{"compound": "Nb4MoMn", "space_group": "P4/mmm", "method": "DFT-r2SCAN", "mass per unit volume [g cm⁻³]": 8.84, "formation energy ΔEcp relative to the most competing phases [meV per atom]": 48, "cohesive energy [eV/atom]": 5.78, "total DOS at the Fermi energy [per eV per atom]": 0.59}
{"compound": "Ca4Hg3Bi", "space_group": "I4/mmm", "method": "DFT-r2SCAN", "mass per unit volume [g cm⁻³]": 7.28, "formation energy ΔEcp relative to the most competing phases [meV per atom]": 13, "cohesive energy [eV/atom]": 2.22, "total DOS at the Fermi energy [per eV per atom]": 0.32}
{"compound": "ordered AlSb0.5P0.5", "space_group": "R3m", "method": "DFT-r2SCAN", "mass per unit volume [g cm⁻³]": 3.47, "formation energy ΔEcp relative to the most competing phases [meV per atom]": 93, "cohesive energy [eV/atom]": 3.69}
{"compound": "Rh3CuZn4", "space_group": "I4/mmm", "method": "DFT-r2SCAN", "mass per unit volume [g cm⁻³]": 10.05, "formation energy ΔEcp relative to the most competing phases [meV per atom]": -2, "cohesive energy [eV/atom]": 3.68, "total DOS at the Fermi energy [per eV per atom]": 0.25}